DFT results

Calculations on the reaction Ru(C6H6)(chd) → Ru(C6H6)* + chd (Ru(C6H6)(chd) = (benzene)(1,3-cyclohexadiene)ruthenium) at a full inhibitor layer of bis(dimethylamino)dimethylsilane (bound by SiMe2(NMe2)2 + H* → SiC4H12N* + C2H7N; 2.1 per nm²), less one molecule per cell, on amorphous SiO2 surface bearing 4.1 OH groups per nm² (surface cell area 1.45 nm², p = 10 Pa) with transition-state theory on HSE06-D3(BJ)//r²SCAN+rVV10 (remark: not checked against measurements; from a constrained structure, not a true saddle; one patch of a glass that a learned potential made; the constraint may raise the top; the reference layer relaxed to a lower form; the slab has a lower form; the true top may be higher; with estimated vibrations) yield a log10 of the rate constant of the reaction from the adsorbed state in s⁻¹ (250 °C) of -22.0.
With HISS, we obtain for a complex of an oxygen dopant on a carbon site and a vacant silicon site in 4H-SiC (at the h site of C and the k site of Si, spin moment 2 μB in charge state 0 and 1 μB in charge state -1) (remark: such values missed their lab check) an emission width at 0 K (electron capture at charge 0) of 0.42 eV and an emission width at 0 K (hole capture at charge -1) of 0.39 eV.
With r2SCAN, we obtain for a copper dopant on a zirconium site in C1 Zr1 [Fm-3m, No. 225] (Δμi ≤ 0 and vacancy E_f ≥ 0 as the only bounds on the rich limits, no limits from other compounds) (remark: not checked against measurements) a solution energy (Zr-rich, Cu from bulk Cu) of 6.29 eV and a solution energy (C-rich, Cu from bulk Cu) of 5.15 eV.
With r²SCAN-D4//ωB97X-D3(BJ), we obtain for the gas-phase ion-pair formation e⁻ + GaMe2(AsH3) → GaMe2⁻ + AsH3⁺ + e⁻ (remark: not checked against measurements) a thermochemical threshold energy at 0 K of 9.11 eV.
With PBEsol ΔSCF on r²SCAN+rVV10 geometries, we obtain for a C atom (in C5H7O2; bonded to O and 2 C, and to N of the surface) of reacted acetylacetone (enol) (split into C5H7O2 (on Al and N) and H (on N)) on bare AlN(10-10) (coverage 1.08 per nm²) (remark: not checked against measurements; other products may be lower) a core-level C 1s binding-energy shift (relative to C bonded to O and 2 C in gaseous Hacac, 1.25, 1.43 and 1.50 Å from its heavy neighbours) of -1.20 eV.
With rev-vdW-DF2//r²SCAN+rVV10, we obtain for the reaction N-H* + Ti(NMe2)4 → N-Ti(NMe2)3* + HNMe2 (first ligand exchange) on β-phase Si3N4(0001) with surface group densities of 6.0 nm⁻² (NH2) and 6.0 nm⁻² (NH) (1.50 nm² supercell) (remark: not checked against measurements; includes a rearrangement after desorption) a desorption energy of the gaseous product of -0.30 eV.
With r2SCAN, we obtain for interstitial H near the interface of amorphous HfO2 on amorphous SiO2 (3.8 Å into the amorphous HfO2 from interface 1, bonded to 1 O at charge +1, bonded to 3 Hf at charge -1) (remark: one site in one model; a metastable level in HSE06; the same calculation in HSE06 missed its lab check) a transition level above valence band of amorphous HfO2 (0/-1) of 1.15 eV.
Calculations on m-Hf0.5Zr0.5O2 (space group P21/c) with uncompensated oxygen vacancies at 1.56% of oxygen sites (coherent with the (111) plane of the polar phase at 0% biaxial strain, in its own most stable orientation, one SQS supercell (Hf16Zr16O63)) with r²SCAN+rVV10 (remark: the monoclinic phase is strongly distorted) yield a mean Bader charge of Hf of 2.73 e, a mean Bader charge of Zr of 2.61 e and a mean Bader charge of O of -1.36 e.
Calculations on the reaction Ru(C6H6)(chd)(g) + 12 (CH3)2NNH2(g) → Ru(s) + 12 CH3NCH2(g) + 12 HCN(g) + 19 H2(g) (chd: 1,3-cyclohexadiene) with ωB97M-V with measured sublimation enthalpies (remark: this method missed its lab check) yield a reaction enthalpy at 298 K of 15.38 eV.
With B2GP-PLYP-D3(BJ)//ωB97X-D3(BJ), we obtain for dissociative electron ionisation of an isolated TeO2 molecule giving neutral TeO, O⁺ and 2 outgoing electrons (remark: not checked against measurements) a thermochemical threshold energy at 0 K of 17.42 eV.
With PBEsol on HSE06 geometries, we obtain for an interstitial iron atom in α-Al2O3 (charge -1, spin 1/2, about C1 symmetry, nucleus: Al with 4 O at 1.79 to 2.04 Å and 1 Fe at 2.16 Å, 2.16 Å from the atom with the most spin) (remark: this charge is never the stable one; the isotropic part lacks core polarization) an isotropic ²⁷Al hyperfine coupling a of -142 MHz and an axial ²⁷Al hyperfine coupling b (A∥ = a + 2b) of -3.07 MHz.
With ωB97M-V//ωB97X-D3(BJ), we obtain for gaseous PF2Cl (name: chlorodifluorophosphine) a vertical ionization energy of 11.36 eV.
With HSE06 (relaxed in HSE06), we obtain for O interstitial in amorphous In-Zn-O (In:Zn = 5:1) (site geometry at q = 0: peroxide, O(1)–In 2.11, 2.17 Å, O(2)–In 2.12, 2.16 Å, EF = EC, ½O2 reference) (remark: a learned potential made the glass; not checked against measurements, and a related check on crystals missed; one site in one model) a formation energy (charge 0) of 0.76 eV.
Calculations on Al(CH3) adlayer on the Al/Sc-terminated Al3Sc(111) surface (supercell area of 1.16 nm²) with RPBE//rev-vdW-DF2 (remark: not checked against measurements) yield a mean formation energy per adsorbate (0.9 per nm², against Al(s), CH4(g) and H2(g)) of 0.28 eV, a mean formation energy per adsorbate (3.4 per nm², against Al(s), CH4(g) and H2(g)) of 0.33 eV, a mean formation energy per adsorbate (5.2 per nm², against Al(s), CH4(g) and H2(g)) of 0.47 eV, a mean formation energy per adsorbate (6.9 per nm², against Al(s), CH4(g) and H2(g)) of 0.51 eV, a mean formation energy per adsorbate (8.6 per nm², against Al(s), CH4(g) and H2(g)) of 0.71 eV and a mean formation energy per adsorbate (10.3 per nm², against Al(s), CH4(g) and H2(g)) of 0.91 eV.
With PBEsol + Boltzmann transport with a constant mean free path, we obtain for B2 Nb1 Ni1 [Pnma, No. 62] (DFT-r2SCAN optimised structure, b0 < a0 < c0) (remark: not checked against measurements) a transverse orbital magnetoresistance Δρ/ρ (averaged over three axes, with field times mean free path at 100 T nm) of 1.8 %, a transverse orbital magnetoresistance Δρ/ρ (averaged over three axes, with field times mean free path at 1000 T nm) of 46 %, a longitudinal orbital magnetoresistance Δρ/ρ (averaged over three axes, with field times mean free path at 100 T nm) of 0.65 % and a longitudinal orbital magnetoresistance Δρ/ρ (averaged over three axes, with field times mean free path at 1000 T nm) of 15 %.
With HSE06, we obtain for a V_O–N complex near the a-Al2O3/bixbyite In2O3(001) interface (at a depth of 2.4 Å from interface 1 in bixbyite In2O3) (remark: one site in one model; not checked against measurements) a binding energy (positive if bound) relative to a free N atom (charge +2 before and after) of 1.40 eV, a binding energy (positive if bound) relative to a free N atom (charge +1 before and after) of 2.51 eV, a binding energy (positive if bound) relative to a free N atom (charge 0 before and after) of 3.82 eV, a binding energy (positive if bound) relative to a free N atom (Fermi level at the VBM of bixbyite In2O3) of 2.98 eV, a binding energy (positive if bound) relative to a free N atom (Fermi level at mid-gap of bixbyite In2O3) of 1.68 eV and a binding energy (positive if bound) relative to a free N atom (Fermi level at the CBM of bixbyite In2O3) of 4.22 eV.
Calculations on wurtzite-structure Al0.75Sc0.25N with 12.5% cation-site occupancy by titanium and 4.17% charge-compensating metal-site vacancies (zero stress, single Al28Sc12Ti6N48 SQS, homogeneous polarization switching via the nonpolar h-BN-like phase) with r²SCAN+rVV10 (remark: not checked against measurements) yield a switching barrier of 45.2 meV per formula unit, an energy of the reversed state relative to the start, with the dopants left in place of 12.5 meV per formula unit and a spontaneous polarization (half the charge switched along c) of 92.2 μC/cm².
Calculations on the reaction [C6H17N2Si]* + Mo(cht)(CO)3 → [C6H17N2Si]Mo(cht)(CO)2* + CO (Mo(cht)(CO)3 = tricarbonyl(cycloheptatriene)molybdenum) at a full inhibitor layer of bis(dimethylamino)dimethylsilane (bound by SiMe2(NMe2)2 → SiC6H17N2* + ½ H2; 2.0 per nm²) on clean molybdenum (110) surface (surface cell area 1.54 nm²) with r²SCAN+rVV10 (remark: not checked against measurements) yield a reaction energy (from the separated reactants to the adsorbed products) of 0.76 eV and a reaction energy (from the separated reactants to the separated products) of 0.91 eV.
With r2SCAN, we obtain for a Zn atom (bonded to 4 O; 3.63 Å from the defect) at an O vacancy holding one H (charge +1; as H on metal; the missing O was bonded to 3 In and 1 Zn; nearest metals Zn at 2.0 Å, In at 2.1 Å, In at 2.2 Å, In at 2.7 Å and Zn at 2.8 Å) in indium zinc oxide (amorphous, 1 In per 3 Zn) (remark: such values missed their lab check; a learned potential made the glass) a quadrupole coupling C_Q of ⁶⁷Zn of 15.6 MHz and a field-gradient asymmetry η of 0.46.
With LAK on r²SCAN geometries, we obtain for an O vacancy (charge +1; the missing O was bonded to 3 Ga; nearest metals Ga at 1.7 Å, Ga at 1.8 Å, Ga at 2.3 Å, Ga at 2.7 Å and Ga at 3.4 Å) in indium gallium oxide (amorphous, 1 In per 5 Ga) (remark: not checked against measurements; a learned potential made the glass; the structure isn't a minimum in HSE06; this form is never the stable one in HSE06) a standard deviation of the whole ESR pattern from In, Ga and H hyperfine splittings of 63.3 mT, a standard deviation of the whole ESR pattern from In, Ga and H hyperfine splittings (without the nucleus that adds most) of 28.9 mT and a participation ratio of the spin (as a share of a cell of about 180 atoms) of 0.046.
With LDA, we obtain for the RP-type layered perovskite Ca2HfO4 ((001) film under 0% biaxial strain, Pbca, axes of the ideal Ruddlesden-Popper cell with a ≤ b) (remark: the same calculation in PBEsol on the r2SCAN+rVV10 structure missed its lab check) an optical permittivity along a of 4.10, an optical permittivity along b of 4.10 and an optical permittivity along c of 4.02.
Calculations on a regular Si-O bond near the interface of HfO2/SiO2 on Si0.75Ge0.25(001) strained to Si (0.5 Å into the amorphous SiO2 from interface 1, the upper (001) face of Si0.75Ge0.25 against SiO2, total charge 0, reaction: Si-O + H2O → Si-OH + H-O) with RPBE + transition-state theory with a kT/h prefactor (remark: one path at one site in one model; the end differs between HSE06 and r2SCAN; not checked against measurements) yield a log10 of the zero-point-corrected reverse rate per second (at 125 °C) of 9.7 and a log10 of the zero-point-corrected reverse rate per second (at 400 °C) of 11.2.
Calculations on the dissociation of adsorbed Mo(NH3)F3 into adsorbed Mo(NH3)F2 and F on Mo/N-terminated β-Mo2N(001) with r²SCAN+rVV10//rev-vdW-DF2 (remark: the same calculation in rev-vdW-DF2 missed its lab check) yield an activation barrier from the adsorbed reactant of 0.39 eV.
With r²SCAN on HSE06 geometries, we obtain for F on O's site next to a vacancy of O in monoclinic HfO2 [P21/c] (charge -2, spin 1/2, on the O site with 4 Hf at a mean 2.20 Å and the O site with 3 Hf at a mean 2.08 Å, about C1 symmetry, nucleus: F with 3 Hf at 2.11 to 2.25 Å, part of the defect, 3.77 Å from the atom with the most spin) a net spin on the atom (in its Voronoi cell) of 0.001 electrons.
With harmonic transition-state theory on r²SCAN+rVV10//rev-vdW-DF2, we obtain for the SiCl2I2* → SiCl2I* + I* step on the Si-terminated IrSi(011) slab (axes b < a < c) (remark: the same calculation in rev-vdW-DF2 missed its lab check on barriers; DFT didn't follow the whole path) a log10 of the forward rate constant in s⁻¹ (200 °C) of 11.0, a log10 of the forward rate constant in s⁻¹ (300 °C) of 11.3, a log10 of the forward rate constant in s⁻¹ (400 °C) of 11.5, a log10 of the backward rate constant in s⁻¹ (300 °C, per site at unit coverages) of -6.1 and a log10 of the reaction probability per collision from the gas (300 °C) of 0.0.
With PBE0-D3(BJ)//ωB97X-D3(BJ), we obtain for the gas-phase ion-pair formation e⁻ + ZnEt(SMe) → ZnEt⁺ + SMe⁻ + e⁻ (remark: not checked against measurements) a thermochemical threshold energy at 0 K of 8.53 eV.
With r²SCAN+rVV10, we obtain for ZrCp(NMe2)3 adsorbed on TiN(111), with a full layer of NH in the places of the next N (undissociated, 0.68 molecules/nm²) (remark: an idealized termination) a shortest nonbonded distance from adsorbate H to surface H of 1.95 Å, a largest change in Zr-C bond length on adsorption of -0.049 Å and a largest change in Zr-N bond length on adsorption of 0.025 Å.
Calculations on the attack of H3PO4 in water that splits the Al–O bond of the anionic aluminum silicate model cluster [Al(OH)3–OSi(OH)3]⁻ (3 additional explicit water molecules, 1 M etchant, pathway in which the metal first binds the incoming group) with ωB97M-V/SMD//B3LYP-D4 (remark: this method missed its lab check; includes the metal's uptake of water; the metal may hold too few waters; forms with a further bridge, which can be much lower, were left out) yield a Gibbs energy of the reactant complex relative to the separated reactants (25 °C) of -9.7 kJ/mol, a Gibbs energy of the first transition state relative to the separated reactants (Al-O forms, 25 °C) of 8.8 kJ/mol, a Gibbs energy of the first intermediate relative to the separated reactants (with the bond whole and a new group other than water on the metal, 25 °C) of -44.2 kJ/mol, a Gibbs energy of the second transition state relative to the separated reactants (2 H transfers, 25 °C) of -0.1 kJ/mol, a Gibbs energy of the second intermediate relative to the separated reactants (with the bond whole and a new group other than water on the metal, 25 °C) of -10.6 kJ/mol and a Gibbs energy of the third transition state relative to the separated reactants (Al-O breaks, 25 °C) of -1.6 kJ/mol.
Calculations on W self-diffusion along the Σ9 (114)[1-10] symmetric tilt grain boundary in bcc W with r2SCAN (remark: this method missed its lab check) yield a migration barrier of the W vacancy (along [1-10]) of 1.88 eV, a migration barrier of the W vacancy (along [22-1]) of 1.88 eV, a migration barrier of the W self-interstitial (along [1-10]) of 0.61 eV and a migration barrier of the W self-interstitial (along [22-1]) of 1.32 eV.
With RPBE + transition-state theory with r²SCAN vibrations, we obtain for the Ru vacancy at the Si-terminated RuSi(210) surface (CsCl structure) (ideal bulk truncation, energetically most favorable termination) (remark: the same calculation in r2SCAN missed its lab check on pure metals' adatoms; this ideal face wouldn't be stable in equilibrium) a log10 of the defect's own diffusion coefficient in cm²/s at 300 °C (along [001]) of -9.5.
With a collision-limit estimate on CCSD(T)//PBE0-D3(BJ), we obtain for the gas-phase reaction SiH3(NCO) → SiH3 + NCO (remark: not checked against measurements) a log10 of an upper bound on the high-pressure rate constant in s⁻¹ (200 °C) of -35.2, a log10 of an upper bound on the high-pressure rate constant in s⁻¹ (300 °C) of -25.9 and a log10 of an upper bound on the high-pressure rate constant in s⁻¹ (400 °C) of -19.4.
With r2SCAN, we obtain for an O atom (bonded to 1 In, 2 Ga and 1 Zn; 3.56 Å from the defect) at interstitial H (charge +1; as a hydroxyl; nearest metals Ga at 2.6 Å, Zn at 2.7 Å, In at 2.7 Å, In at 3.0 Å and In at 3.0 Å) in amorphous InGaZnO4 (cooled at 270 K/ps) (remark: not checked against measurements; a learned potential made the glass; includes a lasting rearrangement of the glass; without the cell's charged background, about 0.2 eV higher per unit of positive charge; with the core hole its sign may differ) an initial-state O 1s binding-energy shift (relative to its element's mean in the defect-free film) of 0.56 eV and an initial-state O 1s binding-energy shift (relative to the same atom without the defect) of -0.04 eV.